Simulation summary

| Crystal | Case | Functional | Result |
|---|---|---|---|
| gaseous Se(iPr)Cl⁻ | doublet, anion of: chloro(isopropyl)selenium | ωB97X-D3(BJ) | centre-to-ligand Se–C distance 1.957 angstrom; selenium–chlorine distance 2.853 angstrom; C–Se–Cl angle 89 deg |
| gaseous SeMeCl⁺ | doublet, cation of: chloro(methyl)selenium | ωB97X-D3(BJ) | selenium–carbon distance 1.914 angstrom; selenium–chlorine distance 2.065 angstrom; C–Se–Cl angle 100 deg |
| gaseous SeEtF⁻ | doublet, anion of: ethylfluoroselenium | ωB97X-D3(BJ) | centre-to-ligand Se–C distance 1.943 angstrom; selenium–fluorine distance 2.322 angstrom; C–Se–F angle 81 deg |
| gaseous SeMe(SiH3)⁺ | doublet, cation of: methyl(silyl)selenium | ωB97X-D3(BJ) | selenium–carbon distance 1.927 angstrom; selenium–silicon distance 2.368 angstrom; C–Se–Si angle 98 deg |